## Tl2Sr3Ge (Cmcm, no. 63), wavelength: 633, thickness: 10
PBE results
chroma C*: 2
share of sunlight that a flat surface absorbs: 46 %
transmittance of daylight through a film 10 nm thick: 28 %
width of the hyperbolic range of photon energy: 0.25 eV
contrast of the reflectance between polarisations at 633 nm: 28 points

## CdPdCa (P-62m, no. 189), wavelength: 633, thickness: 10
r²SCAN results
chroma C*: 15
share of sunlight that a flat surface absorbs: 31 %
transmittance of daylight through a film 10 nm thick: 45 %
width of the hyperbolic range of photon energy: 0.00 eV
contrast of the reflectance between polarisations at 633 nm: 13 points

## Rh3LuB2 (P6/mmm, no. 191), wavelength: 633, thickness: 10
r²SCAN+rVV10 results
chroma C*: 6
share of sunlight that a flat surface absorbs: 40 %
transmittance of daylight through a film 10 nm thick: 29 %
width of the hyperbolic range of photon energy: 0.00 eV
contrast of the reflectance between polarisations at 633 nm: 25 points

## AcSbTe3S (P4/nmm), wavelength: 850, thickness: 10
r²SCAN+rVV10 results
chroma C*: 6
share of sunlight that a flat surface absorbs: 30 %
transmittance of daylight through a film 10 nm thick: 60 %
width of the hyperbolic range of photon energy: 2.80 eV
contrast of the reflectance between polarisations at 850 nm: 66 points

## CaHf2N3 (P63/mmc), wavelength: 633, thickness: 10
PBEsol results
chroma C*: 28
share of sunlight that a flat surface absorbs: 56 %
transmittance of daylight through a film 10 nm thick: 76 %
width of the hyperbolic range of photon energy: 0.04 eV
contrast of the reflectance between polarisations at 633 nm: 3 points

## Zn6PtGe (Fm-3m, no. 225), wavelength: 532, thickness: 10
PBEsol results
chroma C*: 5
share of sunlight that a flat surface absorbs: 20 %
transmittance of daylight through a film 10 nm thick: 18 %
width of the hyperbolic range of photon energy: 0.00 eV
contrast of the reflectance between polarisations at 532 nm: 0 points

## Al2HfMg5B4 (P-6m2, no. 187), wavelength: 532, thickness: 10
PBEsol results
chroma C*: 8
share of sunlight that a flat surface absorbs: 21 %
share of daylight that a film 10 nm thick passes: 26 %
width of the hyperbolic range of photon energy: 0.00 eV

## Ac2AsTe (P6_3/mmc, no. 194), wavelength: 633, thickness: 200
PBEsol results
chroma C*: 5
share of sunlight that a flat surface absorbs: 65 %
transmittance of daylight through a film 200 nm thick: 0.0 %
width of the hyperbolic range of photon energy: 0.42 eV
contrast of the reflectance between polarisations at 633 nm: 9 points

## Nb2PbCCl2 (P-3m1, no. 164), wavelength: 633, thickness: 10
PBEsol results
chroma C*: 5
share of sunlight that a flat surface absorbs: 39 %
share of daylight that a film 10 nm thick passes: 41 %
width of the hyperbolic range of photon energy: 0.95 eV

## ThSbTe2 (Cmcm, no. 63), wavelength: 800, thickness: 10
PBEsol results
chroma C*: 4
share of sunlight that a flat surface absorbs: 47 %
transmittance of daylight through a film 10 nm thick: 31 %
width of the hyperbolic range of photon energy: 0.98 eV
contrast of the reflectance between polarisations at 800 nm: 21 points

## PbPd (Pm-3m, no. 221), wavelength: 800, thickness: 10
PBEsol results
chroma C*: 18
share of sunlight that a flat surface absorbs: 30 %
share of daylight that a film 10 nm thick passes: 36 %
width of the hyperbolic range of photon energy: 0.00 eV

## SnZr2N (P6_3/mmc, no. 194), wavelength: 633, thickness: 10
r²SCAN+rVV10 results
chroma C*: 4
share of sunlight that a flat surface absorbs: 39 %
transmittance of daylight through a film 10 nm thick: 22 %
width of the hyperbolic range of photon energy: 0.00 eV
contrast of the reflectance between polarisations at 633 nm: 1 points

## AuPt2Ca3As3 (P-6m2, no. 187), wavelength: 633, thickness: 10
r²SCAN+rVV10 results
chroma C*: 6
share of sunlight that a flat surface absorbs: 53 %
transmittance of daylight through a film 10 nm thick: 42 %
width of the hyperbolic range of photon energy: 0.11 eV
contrast of the reflectance between polarisations at 633 nm: 6 points

## HfCsS2 (R-3m, no. 166), wavelength: 633, thickness: 10
PBE results
chroma C*: 34
share of sunlight that a flat surface absorbs: 64 %
transmittance of daylight through a film 10 nm thick: 86 %
width of the hyperbolic range of photon energy: 0.92 eV
contrast of the reflectance between polarisations at 633 nm: 16 points

## InLu2C (P6_3/mmc, no. 194), wavelength: 633, thickness: 10
PBEsol results
chroma C*: 14
share of sunlight that a flat surface absorbs: 46 %
transmittance of daylight through a film 10 nm thick: 39 %
width of the hyperbolic range of photon energy: 0.00 eV
contrast of the reflectance between polarisations at 633 nm: 16 points

## In2MgLi (I4/mmm, no. 139), wavelength: 300, thickness: 10
PBEsol results
chroma C*: 2
share of sunlight that a flat surface absorbs: 19 %
transmittance of daylight through a film 10 nm thick: 25 %
width of the hyperbolic range of photon energy: 0.00 eV
contrast of the reflectance between polarisations at 300 nm: 6 points

## Tl5Ca2N (P-3m1, no. 164), wavelength: 633, thickness: 10
r²SCAN+rVV10 results
chroma C*: 1
share of sunlight that a flat surface absorbs: 30 %
transmittance of daylight through a film 10 nm thick: 24 %
width of the hyperbolic range of photon energy: 0.04 eV
contrast of the reflectance between polarisations at 633 nm: 10 points

## RhTaP2 (P6_3/mmc, no. 194), wavelength: 633, thickness: 10
r²SCAN results
chroma C*: 11
share of sunlight that a flat surface absorbs: 45 %
transmittance of daylight through a film 10 nm thick: 32 %
width of the hyperbolic range of photon energy: 0.00 eV
contrast of the reflectance between polarisations at 633 nm: 7 points

## Pb2TlSr (P4/mmm, no. 123), wavelength: 532, thickness: 10
PBEsol results
chroma C*: 1
share of sunlight that a flat surface absorbs: 21 %
transmittance of daylight through a film 10 nm thick: 24 %
width of the hyperbolic range of photon energy: 0.00 eV
contrast of the reflectance between polarisations at 532 nm: 4 points

## GaPdMg2 (Fm-3m, no. 225), wavelength: 633, thickness: 10
PBEsol results
chroma C*: 6
share of sunlight that a flat surface absorbs: 21 %
share of daylight that a film 10 nm thick passes: 26 %
width of the hyperbolic range of photon energy: 0.00 eV

## SrSi2 (strontium disilicide) (P6/mmm, no. 191), wavelength: 800, thickness: 10
PBE results
chroma C*: 19
share of sunlight that a flat surface absorbs: 37 %
transmittance of daylight through a film 10 nm thick: 61 %
width of the hyperbolic range of photon energy: 0.01 eV
contrast of the reflectance between polarisations at 800 nm: 30 points

## ZrMg6CaB4 (P3m1, no. 156), wavelength: 800, thickness: 10
PBEsol results
chroma C*: 6
share of sunlight that a flat surface absorbs: 20 %
transmittance of daylight through a film 10 nm thick: 31 %
width of the hyperbolic range of photon energy: 0.00 eV
contrast of the reflectance between polarisations at 800 nm: 7 points

## BaGe3 (P6_3/mmc, no. 194), wavelength: 633, thickness: 10
PBEsol results
chroma C*: 2
share of sunlight that a flat surface absorbs: 42 %
transmittance of daylight through a film 10 nm thick: 26 %
width of the hyperbolic range of photon energy: 1.00 eV
contrast of the reflectance between polarisations at 633 nm: 34 points
mean absorption of a small sphere in water from 400 to 700 nm: 10.0 μm² per μm³

## BiPtLi (F-43m, no. 216), wavelength: 450, thickness: 10
r²SCAN results
chroma C*: 30
share of sunlight that a flat surface absorbs: 32 %
share of daylight that a film 10 nm thick passes: 56 %
width of the hyperbolic range of photon energy: 0.00 eV